| formula | method | remark | energy of the substitutional Ni above the most stable state of Ni there [eV] | energy of the Ni interstitial or interstitialcy above the most stable state of Ni there [eV] |
|---|---|---|---|---|
| Ni diffusion along the Σ7 (321)[-111] symmetric tilt grain boundary in bcc W | r2SCAN | this method missed its lab check | 0.00 | 0.33 |